Calculated properties

- β-Si₃N₄(0001) surface with 6.0 NH₂/nm² and 6.0 NH/nm², reaction N-Zr(C5H5)(NMe2)2* + N2H4 → N-Zr(C5H5)(NMe2)(NHNH2)* + HNMe2 (co-reactant's ligand exchange; following N-H* + ZrCp(NMe2)3 → N-Zr(C5H5)(NMe2)2* + HNMe2; the grafted Zr is bonded to one NH of the surface), 1.50 nm² cell: r2SCAN+rVV10 H-N distance at the transition state (a bond that the reaction forms) 1.25 Å, Zr-N distance at the transition state (a bond that the reaction forms) 2.40 Å, N-H distance at the transition state (a bond that the reaction breaks) 1.32 Å, Zr-N distance at the transition state (a bond that the reaction breaks) 2.39 Å, lower bound on the transition state's imaginary frequency 965 cm-1
- θ-TaN(0001) terminated by a full layer of NH at the sites of the next N layer, reaction N-Ta(NtBu)(NEt2)2* + H → N-Ta(NtBu)(NEt2)* + HNEt2 (ligand's removal by a hydrogen atom; following N-H* + Ta(NtBu)(NEt2)3 → N-Ta(NtBu)(NEt2)2* + HNEt2; the grafted Ta is bonded to one N of the surface), 0.89 nm² cell: r2SCAN+rVV10 H-N distance at the transition state (a bond that the reaction forms) 1.44 Å, Ta-N distance at the transition state (a bond that the reaction breaks) 2.18 Å, lower bound on the transition state's imaginary frequency 1199 cm-1